## monoclinic zirconium(IV) oxide, V(O)-Ge(Zr), charge +1, spin 1/2, on the O site with 3 Zr at a mean 2.09 Å, about C1 symmetry, nucleus: Zr with 7 O at 2.06 to 2.28 Å, 3.72 Å from the atom with the most spin
PBEsol on HSE06 geometries results
remark: this charge is never the stable one; the isotropic part lacks core polarization
⁹¹Zr anisotropic hyperfine coupling constant b (A∥ = a + 2b): -0.80 MHz

## hafnium zirconate (HfZrO4) (Pc, #7), Si(Hf)-Si(Hf), polar orthorhombic phase, Hf and Zr in alternate (001) planes, charge +1, spin 1/2, about C1 symmetry, nucleus: Zr with 7 O at 2.04 to 2.33 Å, 2.33 Å from the atom with the most spin
HSE results
remark: a lower, rearranged state exists; the isotropic part lacks core polarization
⁹¹Zr anisotropic hyperfine coupling constant b (A∥ = a + 2b): 0.38 MHz

## monoclinic HfO2 (P21/c), Ca on Hf's site next to Zr on Hf's site, charge -1, spin 1/2, about C1 symmetry, nucleus: Zr with 7 O at 1.95 to 2.30 Å, part of the defect, 3.83 Å from the atom with the most spin
r²SCAN on HSE06 geometries results
remark: this charge is never the stable one; the isotropic part lacks core polarization; in a test radical the isotropic part was over 25% off the all-electron value
⁹¹Zr anisotropic hyperfine coupling constant b (A∥ = a + 2b): -0.09 MHz

## wurtzite AlN (P63mc), O on N's site next to Zr on Al's site, charge +1, spin 1/2, about Cs symmetry, nucleus: Zr with 4 N at 2.04 to 2.69 Å and 1 O at 2.20 Å, part of the defect and with the most spin
r²SCAN on HSE06 geometries results
remark: hardly checked against measurements for such a metal; the orbital term is left out, and may be large; the isotropic part lacks core polarization; in a test radical the isotropic part was over 25% off the all-electron value
⁹¹Zr anisotropic hyperfine coupling constant b (A∥ = a + 2b): 19.0 MHz